First-principles data

Ga2Te5 [C2/m] | mTASK | DOS near EF (about ±0.2 eV) 0.369 states/eV per atom
CaCu4In2Sn [R-3m], in the CaPd4In2Sn lattice | optB88-vdW | DOS near EF (about ±0.2 eV) 0.421 states/eV per atom
Mg3Y2CuAu [Amm2] | HSE12s | DOS near EF (about ±0.2 eV) 0.469 states/eV per atom
MnAl4 [I4/m] | DFT (LDA) (remark: doubtful: it relaxed to a cell whose proportions differ from the given one's by over 8%) | DOS near EF (about ±0.2 eV) 0.345 states/eV per atom | largest on-site spin moment 0.000 Bohr magnetons
V2MoO6 [P-31m], +3.6% (0001) biaxial strain, out-of-plane dimension fixed | DFT (r2SCAN) | DOS near EF (about ±0.2 eV) 0.318 states/eV per atom | spin polarization P close to the Fermi level 100 % | largest on-site spin moment 1.513 Bohr magnetons | E_strained − E_unstrained 43.55 meV atom⁻¹ | mean in-plane normal stress in the tension-positive convention 18.35 GPa
AuAg2S2 [C2/m] | DFT (LDA) | DOS near EF (about ±0.2 eV) 0.147 states/eV per atom
CdNbF6 [Fm-3m] | MS1 (remark: doubtful: the average over energy may be far from the value at the Fermi level itself, and can even change the other way) | DOS near EF (about ±0.2 eV) 1.968 states/eV per atom
ordered Mo3Sn0.5Si0.5 [P4/mmm] | DFT (r2SCAN) | DOS near EF (about ±0.2 eV) 0.759 states/eV per atom | shear modulus (VRH average) 66.73 GPa | Young's modulus (Voigt–Reuss–Hill average) 182.9 GPa | single-crystal elastic constant C11 330.0 GPa | single-crystal elastic constant C12 182.1 GPa | single-crystal elastic constant C13 197.8 GPa
HfNbCGe [P-3m1], (11-20) plane strained biaxially by +1.2% | DFT (r2SCAN) | DOS near EF (about ±0.2 eV) 0.367 states/eV per atom | E_strained − E_unstrained 4.158 meV atom⁻¹ | mean in-plane normal stress in the tension-positive convention 3.703 GPa
hexagonal ZrO, 5 GPa | mBEEF | DOS near EF (about ±0.2 eV) 0.028 states/eV per atom
PbZnSTe [R3m], at 0.5 GPa | optPBE-vdW | DOS near EF (about ±0.2 eV) 0.109 states/eV per atom
CaAgGe [P63/mmc] | DFT (LDA) | DOS near EF (about ±0.2 eV) 0.406 states/eV per atom
anti-ThCr2Si2-type La2BiO2 | hybrid DFT (HSE06) | DOS near EF (about ±0.2 eV) 0.125 states/eV per atom
Mg2LaSmCu4 [P-6m2] | DFT (LDA) | DOS near EF (about ±0.2 eV) 2.108 states/eV per atom | spin polarization P close to the Fermi level 73.27 % | largest on-site spin moment 5.541 Bohr magnetons
MoInOF2 [P4/mmm] | DFT (r2SCAN) | DOS near EF (about ±0.2 eV) 0.499 states/eV per atom
Sc4C2SbAs [P-6m2], (11-20) plane strained biaxially by -1% | DFT (r2SCAN) | DOS near EF (about ±0.2 eV) 0.249 states/eV per atom | E_strained − E_unstrained 1.684 meV atom⁻¹ | mean in-plane normal stress in the tension-positive convention -1.805 GPa
GaIn3N2Sb2 [Pm], uniaxial strain ∥ [001]: -1.2% | WC (remark: doubtful: the average over energy may be far from the value at the Fermi level itself, and can even change the other way) | DOS near EF (about ±0.2 eV) 0.274 states/eV per atom
Fe2Co [P-3m1], (0001) plane strained biaxially by -2.4% | WC | DOS near EF (about ±0.2 eV) 0.873 states/eV per atom | mean magnitude of the group velocity on the Fermi surface 3.482 10⁵ m/s | spin polarization P close to the Fermi level -23.07 % | largest on-site spin moment 2.429 Bohr magnetons | magneto-crystalline anisotropy energy per atom (positive values indicate an easy axis) 0.114 meV atom⁻¹ | magnetocrystalline anisotropy constant K (K > 0 for an easy axis) 1.722 MJ/m³
La2Pd4Pt2Ga [C2/m] | vdW-DF3-opt2 | DOS near EF (about ±0.2 eV) 0.388 states/eV per atom
NiAgAl4 [P4/mmm] | DFT-PBEsol | DOS near EF (about ±0.2 eV) 0.356 states/eV per atom
Lu2Mo2C3 [C2/m], (001) plane strained biaxially by +0.75% | DFT-PBEsol | DOS near EF (about ±0.2 eV) 0.304 states/eV per atom | E_strained − E_unstrained 1.734 meV atom⁻¹ | mean in-plane normal stress in the tension-positive convention 2.756 GPa
PbCd4S3Se2 [I4mm] | DFT-PBEsol | DOS near EF (about ±0.2 eV) 0.117 states/eV per atom
Ca2Ag2GaSn3 [Cm], 0.5 GPa | HSE12s | DOS near EF (about ±0.2 eV) 0.320 states/eV per atom
FeSi [P63/mmc], started as wurtzite | DFT-PBEsol | DOS near EF (about ±0.2 eV) 1.112 states/eV per atom | mean magnitude of the group velocity on the Fermi surface 2.718 10⁵ m/s | spin polarization P close to the Fermi level -51.13 % | largest on-site spin moment 1.387 Bohr magnetons | total-energy difference E − E_P213 860.4 meV atom⁻¹